Calculated properties

Q: What does HSE06 hybrid DFT give for BaAuP (barium gold phosphide) in I-4m2?
A: The elastic constant C33 is 129.2 GPa, the elastic constant C44 is 25.39 GPa, the Poisson's ratio (Hill average) is 0.284, the longitudinal speed of sound in a polycrystal is 3.600 km/s, the transverse speed of sound in a polycrystal is 1.976 km/s and the elastic Debye temperature is 222.2 K.

Task: estimate the GGA-PBEsol result for Zr6O2N in P-31m (at the lattice parameters of Zr6C2N).
Answer: elastic constant C33 259.3 GPa, elastic constant C44 64.61 GPa, Poisson's ratio (Hill average) 0.257, longitudinal speed of sound in a polycrystal 6.118 km/s, transverse speed of sound in a polycrystal 3.499 km/s and elastic Debye temperature 454.6 K

Q: What does r2SCAN meta-GGA give for Mg3Pt4Ga intermetallic in P4/mmm?
A: The elastic constant C33 is 179.3 GPa, the elastic constant C44 is 80.29 GPa, the Poisson's ratio (Hill average) is 0.330, the longitudinal speed of sound in a polycrystal is 4.209 km/s, the transverse speed of sound in a polycrystal is 2.123 km/s and the elastic Debye temperature is 285.4 K.

Task: estimate the GGA-PBEsol result for WPdTe3Se in P3m1.
Answer: elastic constant C33 29.77 GPa, elastic constant C44 12.65 GPa, Poisson's ratio (Hill average) 0.303, longitudinal speed of sound in a polycrystal 2.624 km/s, transverse speed of sound in a polycrystal 1.395 km/s and elastic Debye temperature 161.8 K

Q: What does rVV10 give for Hf2S3Te in P3m1 (at the lattice parameters of Pt2S3Te)?
A: The elastic constant C33 is 169.5 GPa, the elastic constant C44 is 60.53 GPa and the Poisson's ratio (Hill average) is 0.323.

Task: estimate the r2SCAN meta-GGA result for BaSbAsO6 in P312.
Answer: elastic constant C33 132.5 GPa, elastic constant C44 38.34 GPa, Poisson's ratio (Hill average) 0.301, longitudinal speed of sound in a polycrystal 5.694 km/s, transverse speed of sound in a polycrystal 3.036 km/s and elastic Debye temperature 412.4 K

Task: estimate the GGA-PBEsol result for ZrTaNbSb in I4/mmm.
Answer: elastic constant C33 287.2 GPa, elastic constant C44 58.22 GPa, Poisson's ratio (Hill average) 0.312, longitudinal speed of sound in a polycrystal 4.849 km/s, transverse speed of sound in a polycrystal 2.532 km/s and elastic Debye temperature 314.3 K

Q: What does r2SCAN meta-GGA give for Ti2Se (titanium selenide) in P63/mmc?
A: The elastic constant C33 is 263.1 GPa, the elastic constant C44 is 92.70 GPa, the Poisson's ratio (Hill average) is 0.263, the longitudinal speed of sound in a polycrystal is 6.127 km/s, the transverse speed of sound in a polycrystal is 3.477 km/s and the elastic Debye temperature is 442.9 K.

Q: What does r2SCAN meta-GGA give for rhombohedral KNbO3 in R3m?
A: The elastic constant C33 is 231.7 GPa, the elastic constant C44 is 33.39 GPa, the Poisson's ratio (Hill average) is 0.341, the longitudinal speed of sound in a polycrystal is 6.336 km/s, the transverse speed of sound in a polycrystal is 3.112 km/s and the elastic Debye temperature is 442.4 K.

Q: What does GGA-PBEsol give for SrCa4Mg in P4/mmm?
A: The elastic constant C33 is 19.85 GPa, the elastic constant C44 is 14.00 GPa, the Poisson's ratio (Hill average) is 0.320, the longitudinal speed of sound in a polycrystal is 3.844 km/s, the transverse speed of sound in a polycrystal is 1.978 km/s and the elastic Debye temperature is 194.4 K.

Q: What does r2SCAN meta-GGA give for Ru3IrNiAl5 intermetallic in P4mm?
A: The elastic constant C33 is 371.9 GPa, the elastic constant C44 is 125.7 GPa, the Poisson's ratio (Hill average) is 0.265, the longitudinal speed of sound in a polycrystal is 6.536 km/s, the transverse speed of sound in a polycrystal is 3.695 km/s and the elastic Debye temperature is 520.2 K.

Q: What does r2SCAN meta-GGA give for AuAlGeSe4 in I-4 (at the lattice parameters of AuAlSiSe4)?
A: The elastic constant C33 is 67.36 GPa, the elastic constant C44 is 25.74 GPa, the Poisson's ratio (Hill average) is 0.306, the longitudinal speed of sound in a polycrystal is 3.531 km/s, the transverse speed of sound in a polycrystal is 1.866 km/s and the elastic Debye temperature is 214.6 K.

Task: estimate the GGA-PBEsol result for NbAsO5 in P4/nmm.
Answer: elastic constant C33 125.7 GPa, elastic constant C44 43.44 GPa, Poisson's ratio (Hill average) 0.283, longitudinal speed of sound in a polycrystal 6.247 km/s, transverse speed of sound in a polycrystal 3.437 km/s and elastic Debye temperature 485.3 K

Task: estimate the GGA-PBEsol result for Sc2V3Rh in R-3m.
Answer: elastic constant C33 192.3 GPa, elastic constant C44 38.81 GPa, Poisson's ratio (Hill average) 0.415, longitudinal speed of sound in a polycrystal 5.474 km/s, transverse speed of sound in a polycrystal 2.090 km/s and elastic Debye temperature 280.7 K

Q: What does GGA-PBEsol give for Lu4FeZn3 intermetallic in P4/mmm?
A: The elastic constant C33 is 109.1 GPa, the elastic constant C44 is 55.64 GPa, the Poisson's ratio (Hill average) is 0.283, the longitudinal speed of sound in a polycrystal is 3.668 km/s, the transverse speed of sound in a polycrystal is 2.018 km/s and the elastic Debye temperature is 250.1 K.

Task: estimate the GGA-PBEsol result for Ba4SbTe2Br in I4/mmm.
Answer: elastic constant C33 61.75 GPa, elastic constant C44 9.93 GPa, Poisson's ratio (Hill average) 0.262, longitudinal speed of sound in a polycrystal 3.159 km/s, transverse speed of sound in a polycrystal 1.793 km/s and elastic Debye temperature 172.0 K

Task: estimate the GGA-PBEsol result for Mg2Zn2S3Te in R3m.
Answer: elastic constant C33 110.5 GPa, elastic constant C44 9.17 GPa, Poisson's ratio (Hill average) 0.363, longitudinal speed of sound in a polycrystal 4.708 km/s, transverse speed of sound in a polycrystal 2.186 km/s and elastic Debye temperature 257.5 K

Task: estimate the GGA-PBEsol result for Sc2PAs in R-3m.
Answer: elastic constant C33 157.2 GPa, elastic constant C44 78.62 GPa, Poisson's ratio (Hill average) 0.244, longitudinal speed of sound in a polycrystal 6.462 km/s, transverse speed of sound in a polycrystal 3.758 km/s and elastic Debye temperature 465.4 K

Q: What does r2SCAN meta-GGA give for Pd5Cu3 intermetallic in P4/mmm?
A: The elastic constant C33 is 195.6 GPa, the elastic constant C44 is 92.86 GPa, the Poisson's ratio (Hill average) is 0.362, the longitudinal speed of sound in a polycrystal is 4.752 km/s, the transverse speed of sound in a polycrystal is 2.208 km/s and the elastic Debye temperature is 309.5 K.

Q: What does GGA-PBEsol give for NiWSb2 (nickel tungsten antimonide) in P63/mmc?
A: The elastic constant C33 is 235.7 GPa, the elastic constant C44 is 118.5 GPa, the Poisson's ratio (Hill average) is 0.303, the longitudinal speed of sound in a polycrystal is 4.609 km/s, the transverse speed of sound in a polycrystal is 2.451 km/s and the elastic Debye temperature is 308.9 K.

Task: estimate the HSE06 hybrid DFT result for Sc4Sb2PTe in P4/mmm.
Answer: elastic constant C33 178.0 GPa, elastic constant C44 36.71 GPa, Poisson's ratio (Hill average) 0.244, longitudinal speed of sound in a polycrystal 5.290 km/s, transverse speed of sound in a polycrystal 3.078 km/s and elastic Debye temperature 354.7 K

Task: estimate the GGA-PBEsol result for Zr2PtNi3Si4 (zirconium platinum nickel silicide) in P-4m2.
Answer: elastic constant C33 277.4 GPa, elastic constant C44 94.09 GPa, Poisson's ratio (Hill average) 0.327, longitudinal speed of sound in a polycrystal 6.066 km/s, transverse speed of sound in a polycrystal 3.075 km/s and elastic Debye temperature 426.2 K

Task: estimate the GGA-PBEsol result for RhPdP (rhodium palladium phosphide) in P4/nmm (at the lattice parameters of RhPdAs).
Answer: elastic constant C33 239.9 GPa, elastic constant C44 15.31 GPa and Poisson's ratio (Hill average) 0.346

Task: estimate the HSE06 hybrid DFT result for Mg2Pt9Ni intermetallic in P4/mmm.
Answer: elastic constant C33 306.0 GPa, elastic constant C44 103.2 GPa, Poisson's ratio (Hill average) 0.335, longitudinal speed of sound in a polycrystal 4.364 km/s, transverse speed of sound in a polycrystal 2.172 km/s and elastic Debye temperature 296.2 K